crystal  case  theory  remark  result
bare RuAl (110) substrate  C atom (bonded to O and 2 C, and to Ru of the surface; one of 2 alike) of intact adsorbed hexafluoroacetylacetone (enol), coverage 1.00 per nm²  PBEsol ΔSCF on r2SCAN+rVV10 geometries  its lab check passed, but had no case like this  core-level C 1s binding energy (from the Fermi level, calibrated to one measured line) 285.89 eV
monoclinic HfO₂(1̄11) hydroxylated to 2.3 bridged and 2.3 terminal OH groups/nm²  C atom (bonded to H and 2 C; one of 5 alike) of intact adsorbed benzaldehyde, coverage 0.76 per nm²  HSE06 ΔSCF on r2SCAN+rVV10 geometries  its lab check passed, but had no case like this  core-level C 1s binding energy (from the vacuum level of the adsorbate-free surface, calibrated to one measured line) 290.73 eV
silanol-terminated SiO₂ (α-cristobalite, (101) face) with 4.9 single ≡Si–OH sites per nm²  C atom (in C4H14HfN3; bonded to 3 H and N; one of 4 alike) of the adsorbed product of the step O-Hf(C5H5)(NMe2)2* + NH3 → O-Hf(NH2)(NMe2)2* + CpH (earlier: HfCp(NMe2)3 binds at O-H and loses NMe2 as HNMe2), coverage 0.61 per nm²  HSE06 ΔSCF on r2SCAN+rVV10 geometries  its lab check passed, but had no case like this; the product may have lower forms  core-level C 1s binding energy (from the vacuum level of the adsorbate-free surface, calibrated to one measured line) 290.87 eV
bare Ru(0001)  C atom (in C10H9Ru; bonded to H, 2 C and Ru; one of 7 alike) of reacted RuCp2 (split into C10H9Ru (on Ru) and H (on Ru)), coverage 0.99 per nm²  RPBE ΔSCF on r2SCAN+rVV10 geometries  its lab check passed, but had no case like this; other products may be lower  core-level C 1s binding energy (from the Fermi level, calibrated to one measured line) 284.31 eV
Mo(110)-(2×1) with 0.5 ML of O in threefold hollow sites  C atom (in C2H5O; bonded to 3 H and C) of reacted Si(OEt)4 (split into C6H15O3Si (on Mo and O) and C2H5O (on Mo)), coverage 0.89 per nm²  RPBE ΔSCF on r2SCAN+rVV10 geometries  its lab check passed, but had no case like this; other products may be lower  core-level C 1s binding energy (from the Fermi level, calibrated to one measured line) 285.00 eV
bare amorphous InGaZnO4  C atom (bonded to 2 H, C and Al, and to Zn of the surface) of intact adsorbed AlEt3, coverage 0.86 per nm²  PBEsol ΔSCF on r2SCAN+rVV10 geometries  its lab check passed, but had no case like this; one small patch, and a learned potential made the glass; at best metastable, as a reacted form is lower  core-level C 1s binding energy (from the vacuum level of the adsorbate-free surface, calibrated to one measured line) 290.21 eV
bare NiAl (110) substrate  C atom (bonded to 3 H and N; one of 6 alike) of intact adsorbed SiH(NMe2)3, coverage 1.08 per nm²  RPBE ΔSCF on r2SCAN+rVV10 geometries  its lab check passed, but had no case like this; at best metastable, as a reacted form is lower; the hole is probably overscreened in this small cell  core-level C 1s binding energy (from the Fermi level, calibrated to one measured line) 286.21 eV
hydroxylated α-Al₂O₃(0001) (15.3 bridging OH/nm²)  C atom (in C10H24MoN3; bonded to N and 3 C; one of 2 alike) of the adsorbed product of the step O-H* + Mo(NtBu)2(NMe2)2 → O-Mo(NtBu)2(NMe2)* + HNMe2, coverage 0.73 per nm²  HSE06 ΔSCF on r2SCAN+rVV10 geometries  its lab check passed, but had no case like this; the product may have lower forms  core-level C 1s binding energy (from the vacuum level of the adsorbate-free surface, calibrated to one measured line) 290.62 eV